Within r2SCAN+D3(BJ), C4H4O2 (space group P2_1, #4) (remark: doubtful) is found to have a harmonic mean of the directional hole effective masses of 2.989 m_0.

Sc2CrPd9 (space group P4/mmm, #123) was studied in PBEsol+SOC, where its mean density of states in a window of roughly ±0.4 eV centred on EF equals 0.850 states/eV per atom, its maximum site-projected spin moment equals 2.671 Bohr magnetons and its magnitude of the largest atomic orbital magnetic moment equals 0.028 Bohr magnetons.

Within DFT (PBEsol), TiCo6Al5 (space group Cmmm, #65) (remark: without LO-TO splitting) is found to have a highest phonon wavenumber at q = 0 (without LO–TO splitting) of 403 cm⁻¹.

CuInBr4 (space group I-4, #82) was studied in AM05, where its effective mass of electrons equals 0.50 m_0.

Within DFT (r2SCAN), Fe2CrCSn (space group P4/mmm, #123) ((001) biaxial strain, ε = -1%) is found to have a magnetic moment per atom of 1.26 Bohr magnetons per atom.

Within r2SCAN+D3(BJ), ordered GaSe0.75S0.25 (space group P6_3mc, #186) (uniaxial ε_[1-100] = +2.4%, ε⊥ = 0) is found to have a calculated minimum direct band gap of 1.300 eV.

Within DFT (r2SCAN), Cr6CSe2 (space group C2/m) is found to have a mean density of states in a window of roughly ±0.2 eV centred on EF of 0.777 states/eV per atom.

Fe2Ru9Pd (space group P4/mmm) was studied in rMS-RPBEl, where its magnetic moment per atom equals 0.16 Bohr magnetons per atom.

Within SevenNet-0 (machine-learned potential), HfGeO4 (space group Cmmm) is found to have a Voigt–Reuss–Hill shear modulus of 106.2 GPa, a polycrystalline Young's modulus (Hill) of 271.9 GPa, a polycrystalline Poisson's ratio ν (Hill average) of 0.281, a longitudinal wave speed cL in a polycrystal of 6.686 km/s, a S-wave velocity of the polycrystalline material of 3.693 km/s and a Debye temperature ΘD from the average sound velocity of 547.5 K.

Within hybrid DFT (HSE06), Ti6CuGa2 (space group P-62m, #189) is found to have a volume of 16.0 Å³/atom.

CaWMnP2 (space group I-4m2, #119) (+1% [100] uniaxial strain) was studied in MVS, where its magnetic moment per atom equals 0.62 Bohr magnetons per atom.

Within hybrid DFT (HSE06), WRuCu (space group I4mm) (+2% biaxial strain in the (110) plane) is found to have a calculated band gap Eg of 0.00 eV.

Within DFT (PBEsol), CaIn2 (space group P6_3/mmc, #194) ((11-20)-plane biaxial strain: +4.5%, cell clamped out of plane) is found to have a mean density of states in a window of roughly ±0.2 eV centred on EF of 0.199 states/eV per atom, an E_strained − E_unstrained of 29.19 meV/atom and an average in-plane stress (σxx + σyy)/2 (tensile > 0) of 3.556 GPa.

TiMo2Si3Ge3 (space group C2, #5) (uniaxial ε_[010] = +2.4%, ε⊥ = 0) was studied in DFT (r2SCAN), where its calculated band gap Eg equals 0.00 eV.

Ta6VCrMn8 (space group I4/mmm) was studied in PET-OMat-S (machine-learned potential), where its formation energy from the elements equals -0.21 eV per atom.

Within hybrid DFT (HSE06), KFeO3 (space group Pm-3m, #221) is found to have a formation energy from the elements of -0.95 eV per atom.